1. rhombohedral indium gallium zinc oxide (space group R3m), Mn-for-Zn substitution (Mn(Zn)), ordered model, q = +3, spin moment 2 μB: r2SCAN + T-matrix (remark: not checked against measurements; the defect's scattering is probably a little low; a charged defect's resonance can depend on the cell's size; leaves out scattering by the defect's spin or reorientation; the real, disordered material conducts heat much less well) lowest-lying phonon scattering resonance frequency, phase-shift derived, sharp or broad 2.1 THz